reaction Ru(EtCp)2* → Ru(EtCp)* + (EtCp)* on Ru(0001) precovered with 7.5 CO per nm², 1.59 nm² cell by rev-vdW-DF2 (remark: DFT didn't follow the whole path) -> stretched Ru-C bond length in the TS geometry (bond breaking) 2.28 angstrom, rigid-slab imaginary frequency at the first-order saddle point, given as a positive number 74 cm-1, net atomic Bader charges summed over the adsorbate in the transition state 0.41 e, zero-point energy correction to the forward activation energy -0.06 eV